At the r2SCAN on HSE06 geometries level, a substitutional W impurity in cubic diamond (carbon) (charge +1, spin 1/2, about D2d symmetry, nucleus: C with 4 C at 1.54 to 1.56 Å, 2.96 Å from the atom with the most spin, mean of 8 alike) shows a net spin on the atom (in its Voronoi cell) of 0.002 electrons.